the gas-phase ion-pair formation e⁻ + ZrBr2 → ZrBr⁺ + Br⁻ + e⁻ | ωB97M-V//ωB97X-D3(BJ) (remark: not checked against measurements) | reaction threshold energy from thermochemistry at 0 K: 7.87 eV
gas-phase dissociative ionization e⁻ + PH2(SMe) → PH2 + SMe⁺ + 2 e⁻ | ωB97M-V//ωB97X-D3(BJ) (remark: not checked against measurements) | reaction threshold energy from thermochemistry at 0 K: 11.94 eV
dissociative attachment of a free electron to an isolated RhO molecule to form Rh⁻ and O | B2GP-PLYP-D3(BJ)//ωB97X-D3(BJ) (remark: not checked against measurements; an atom's spin-orbit lowering may be too small) | reaction threshold energy from thermochemistry at 0 K: 3.29 eV
dissociative ionization of gaseous W(O)H2 into W(O)H + H⁺ + 2 e⁻ by electron impact | ωB97M-V//ωB97X-D3(BJ) (remark: not checked against measurements) | reaction threshold energy from thermochemistry at 0 K: 16.80 eV
the gas-phase dissociative ionization e⁻ + SiH2(OH) → SiH(OH)⁺ + H + 2 e⁻ | B2GP-PLYP-D3(BJ)//ωB97X-D3(BJ) (remark: not checked against measurements) | reaction threshold energy from thermochemistry at 0 K: 10.96 eV
gas-phase dissociative electron attachment e⁻ + SiH2(OMe) → SiH(OMe) + H⁻ | r2SCAN-D4//ωB97X-D3(BJ) (remark: not checked against measurements) | reaction threshold energy from thermochemistry at 0 K: 1.87 eV
gas-phase dissociative electron attachment e⁻ + SnMe3(vinyl) → SnMe2(vinyl)⁻ + CH3 | PBE0-D3(BJ)//ωB97X-D3(BJ) (remark: not checked against measurements) | reaction threshold energy from thermochemistry at 0 K: 1.26 eV
Cl⁻ production by DEA to gas-phase NbFCl2 with NbFCl as the neutral fragment | ωB97M-V//ωB97X-D3(BJ) (remark: not checked against measurements) | reaction threshold energy from thermochemistry at 0 K: 0.85 eV